Simulation summary

Compound; Case; Method; Result
Rh substituting for one Ti atom at a depth of 0.8 Å in Si/Ti-terminated TiSi(210); unit-cell axes b < c < a; rev-vdW-DF2; "height of Rh above the clean surface's top atoms -1.01 Å; displacement of Rh from the lattice site 0.17 Å; distance from Rh to the nearest Si 2.35 Å; Bader charge of Rh -0.78 e; largest displacement of a host atom 0.10 Å"
Rh_Ni in δ-Ni2Si(100) (Ni-terminated, 3.8 Å below the surface); lattice constants ordered b < a < c; rev-vdW-DF2; "height of Rh above the clean surface's top atoms -3.68 Å; displacement of Rh from the lattice site 0.09 Å; distance from Rh to the nearest Si 2.33 Å; distance from Rh to the nearest Ni 2.63 Å; Bader charge of Rh -0.97 e; largest displacement of a host atom 0.14 Å"
Rh substituting for one Ti atom 4.2 Å below the (100) surface of TiN; -; rev-vdW-DF2; "height of Rh above the clean surface's top atoms -4.41 Å; displacement of Rh from the lattice site 0.16 Å; distance from Rh to the nearest N 2.09 Å; distance from Rh to the nearest Ti 2.89 Å; Bader charge of Rh 0.60 e; largest displacement of a host atom 0.23 Å"
substitutional Rh on one Al site 4.0 Å below the Al-terminated Al3Ti(110) surface; Rh moves off-site on relaxation; rev-vdW-DF2; "height of Rh above the clean surface's top atoms -3.92 Å; displacement of Rh from the lattice site 0.84 Å; distance from Rh to the nearest Al 2.45 Å; distance from Rh to the nearest Ti 2.77 Å; Bader charge of Rh -2.82 e; largest displacement of a host atom 0.19 Å"